Simulation summary

## ZrNb8 (P-31m), (11-20) surface plane
r²SCAN results
work function: 4.1 eV

## Ag2CdGeSe4 (I-4), temperature: 300
Boltzmann equation in PET-MAD, on a structure that the potential relaxed and DFT didn't results
share of the lattice thermal conductivity that is tunnelling between modes at 300 K by the Boltzmann equation in a learned potential: 26.10 %
share of the heat-carrying phonons' scattering that is by four-phonon collisions at 300 K by the Boltzmann equation in a learned potential: 27.7 %
free path beyond which half of the heat is carried at 300 K by the Boltzmann equation in a learned potential: 11.2 nm
lattice thermal conductivity along a at 300 K by the Boltzmann equation in a learned potential: 0.51 W/(m K)
lattice thermal conductivity along b at 300 K by the Boltzmann equation in a learned potential: 0.51 W/(m K)
lattice thermal conductivity along c at 300 K by the Boltzmann equation in a learned potential: 0.46 W/(m K)